Calculated properties

| compound | symmetry | system | theory | remark | result |
|---|---|---|---|---|---|
| monoclinic Ga2O3 | - | S-for-O substitution paired with a Ga vacancy, on the Ga site with 4 O neighbours at a mean 1.84 Å and the O site with 3 Ga neighbours at a mean 1.87 Å, net spin 1 μB at charge 0 and 0 μB at charge -1 | HSE06 hybrid DFT | the same atoms are lower as another defect; the host also self-traps holes; such values missed their lab check | PL band width W(0 K) for hole capture by the -1 state 0.48 eV |
| α-Al2O3 | - | La-for-Al substitution paired with an O vacancy, net spin 0 μB at charge +2 and 1 μB at charge +1, in a metastable form at charge +2 | r2SCAN meta-GGA | such values missed their lab check | FWHM at 0 K of the luminescence from electron capture by a centre of charge +2 0.68 eV; PL band width W(0 K) for hole capture by the +1 state 0.68 eV |
| monoclinic HfO2 | P21/c | C on O's site next to Si on Hf's site, on the O site with 4 Hf neighbours at a mean 2.20 Å, net spin 0 μB at charge 0 and 1 μB at charge -1 | HSE06 hybrid DFT | it has rearranged away from the named sites; one charge is never the lowest (negative U); a lower electronic state was found; one vibration describes it poorly; the host also self-traps holes; such values missed their lab check | PL band width W(0 K) for hole capture by the -1 state 0.47 eV |